Calculated properties

HSE06 run on o-hafnium oxide (Pca21), hafnium-site tantalum neighboring hafnium-site magnesium (Ta_Hf–Mg_Hf), charge -2, spin 1/2, about C1 symmetry, nucleus: O with 3 Hf at 2.11 to 2.20 Å and 1 Ta at 2.24 Å, 2.24 Å from the atom with the most spin (remark: the electron may be partly the host's own) finished: isotropic ¹⁷O hyperfine coupling a = -0.24 MHz, axial ¹⁷O hyperfine coupling b (A∥ = a + 2b) = -3.92 MHz, quadrupole coupling eQVzz/h of ¹⁷O = -0.85 MHz, field-gradient asymmetry η = 0.87, net spin on the atom (in its Voronoi cell) = 0.040 electrons, net p spin on the atom (in its PAW sphere) = 0.010 electrons
r2SCAN+rVV10 with HSE06 band edges run on 3R-MoS2 (R3m), Be on Mo's site, with the pure elements as reservoirs (remark: a lower state may be missing; not checked against measurements) finished: formation energy with Fermi level in mid gap = 4.51 eV, most stable charge with Fermi level in mid gap = -1 e
r2SCAN run on amorphous In-Ga-Zn oxide (In:Ga:Zn = 1:3:2), O atom (bonded to 2 Ga and 1 Zn; 3.38 Å from the defect) at interstitial H (charge -1; as a hydroxyl; nearest metals Ga at 2.3 Å, Zn at 2.5 Å, Zn at 3.0 Å, In at 3.2 Å and Zn at 3.4 Å) (remark: such values missed their lab check; a learned potential made the glass; metals trap two of the electrons, and in HSE06 such forms are almost never as stable as charge +1; the sign means little, as η is near 1) finished: quadrupole coupling C_Q of ¹⁷O = 4.65 MHz, field-gradient asymmetry η = 0.96
ωB97X-D3(BJ) run on pre-reaction complex of the gas-phase protolysis CuI + H2O2 → Cu(OOH) + HI, singlet finished: entropy at 298 K and 1 bar relative to the separated reactants = -129.0 J/(mol K), total Hirshfeld charge on the first reactant's atoms = -0.19 e
ωB97M-V/C-PCM//B3LYP-D4 run on oxidation of the Si–C bond in low-k OSG (modeled as a Si(OH)2F-CH3 cluster) by H2O2 in water, 3 further explicit waters, etchant at 1 mol/L, multistep oxidation (remark: this method missed its lab check; probably too high, as this functional overestimates saddles with a long O-O bond) finished: Gibbs energy barrier at 25 °C (largest rise from the reactants or any minimum reached first) = 157.3 kJ/mol, log10 of the Eyring rate per bond in s⁻¹ (25 °C, 1 mol/L of etchant) = -14.8
r2SCAN on HSE06 geometries run on HZO (Pc), hafnium-site strontium neighboring hafnium-site strontium (Sr_Hf–Sr_Hf), polar orthorhombic phase, Hf and Zr in alternate (001) planes, charge -1, spin 1/2, about C1 symmetry, nucleus: Zr with 7 O at 2.02 to 2.29 Å, 3.99 Å from the atom with the most spin (remark: this charge is never the stable one; the isotropic part is numerically unsure by about 3 MHz; the isotropic part lacks core polarization; in a test radical the isotropic part was over 25% off the all-electron value) finished: isotropic ⁹¹Zr hyperfine coupling a = -16.8 MHz
rev-vdW-DF2 run on a 4-atom Nb cluster on bare GaN(10-10), lowest form found, unreacted with the surface (remark: the same calculation in r2SCAN+rVV10 missed its lab check; rests on an intact structure that is metastable against reacting with the surface; the flat form isn't level) finished: energy to split into adsorbed clusters of 2 and 2 atoms = 1.59 eV
r2SCAN run on B on C's site with added H near the interface of SiO2 on the polar faces of 4H-SiC, 1.3 Å into the 4H-SiC from interface 1, the Si face, (0001), of 4H-SiC against SiO2 (remark: one site in one model; its depth differs with its charge; not checked against measurements) finished: binding energy (positive if bound) relative to interstitial H 7.0 Å into the 4H-SiC (Fermi level at the VBM of 4H-SiC) = 1.74 eV, binding energy (positive if bound) relative to interstitial H 7.0 Å into the 4H-SiC (Fermi level at mid-gap of 4H-SiC) = 2.16 eV, binding energy (positive if bound) relative to interstitial H 7.0 Å into the 4H-SiC (Fermi level at the CBM of 4H-SiC) = -0.26 eV
DD-PBE0 on HSE06 geometries run on diamond cubic Si (Fd-3m), Ge on Si's site next to Se on Si's site, charge +1, spin 1/2, about C3v symmetry, nucleus: Si with 3 Si at 2.34 to 2.35 Å and 1 Se at 2.51 Å, 4.21 Å from the atom with the most spin, mean of 3 alike (remark: probably depends on the cell's size) finished: net spin on the atom (in its Voronoi cell) = 0.098 electrons
RPBE run on F in an interstitial site at the Ru(0001)/B20 CoSi(001) coincidence interface, one solute atom per 0.96 nm², matched at 5:15 surface cells, rotated by 11.6°, Ru strained by 2.5% and -1.4% (remark: the same calculation in r2SCAN missed its lab check; an idealized interface, with no sites tried inside the Ru; the interface was relaxed in a higher electronic state; the host has moments that may be an artifact; the conductor would break within itself first) finished: Rice-Wang change in the work of separation per solute atom (negative if embrittling) (solute on the CoSi fracture surface) = -4.00 eV
CCSD(T)//ωB97X-D3(BJ) run on the gas-phase dissociative ionization e⁻ + WOCl4(OH2) → WOCl3(OH2)⁺ + Cl + 2 e⁻ (remark: not checked against measurements; some of this molecule's thresholds have a large triples correction) finished: thermochemical threshold energy at 0 K = 10.53 eV
HSE06 run on HfO2/GaAs(110) interface with a nearby oxygen vacancy, 2.0 Å into the amorphous HfO2 from interface 1, the upper (110) face of GaAs against HfO2, at a site bonded to 3 Hf (remark: one site in one model; this method missed its lab check) finished: isotropic Hf-177 hyperfine coupling of the atom with the most spin (charge state +1) = 86.3 MHz
HSE06 run on Mg and Si co-doped wurtzite Al0.67Sc0.33N (2.08% and 2.08% of cation sites, respectively), stress-free, one quasi-random Al30Sc16SiMgN48 cell, single domain (remark: the same calculation in r2SCAN+rVV10 missed its lab check) finished: piezoelectric constant d33 = 22.3 pm/V, piezoelectric constant d31 = -8.0 pm/V, piezoelectric constant d15 = -2.3 pm/V, piezoelectric constant d33,f of a clamped film (along c) = 12.09 pm/V
r2SCAN run on Ga2O3 in the amorphous state, O atom (bonded to 3 Ga; 3.63 Å from the defect) at interstitial H (charge +1; as a hydroxyl; nearest metals Ga at 2.3 Å, Ga at 2.4 Å, Ga at 2.7 Å, Ga at 2.7 Å and Ga at 3.0 Å) (remark: such values missed their lab check; a learned potential made the glass) finished: quadrupole coupling C_Q of ¹⁷O = 4.90 MHz, field-gradient asymmetry η = 0.41
PBEsol run on Na segregated at the Σ3 (111)[1-10] symmetric tilt grain boundary in fcc Cu, one solute atom per 0.66 nm² (remark: only its sign in r2SCAN was checked against measurements) finished: Rice-Wang change in the work of separation per solute atom (negative if embrittling) (solute at its most stable site on either fracture surface) = -2.69 eV
PBEsol on HSE06 geometries run on zincblende SiGe (F-43m), cobalt interstitial (Co_i), an ordered alloy, charge 0, spin 3/2, about Td symmetry, nucleus: Si with 4 Ge at 2.41 to 2.44 Å and 1 Co at 2.44 Å, 2.44 Å from the atom with the most spin, mean of 4 alike (remark: not a gapped ground state in this method) finished: net spin on the atom (in its Voronoi cell) = 0.052 electrons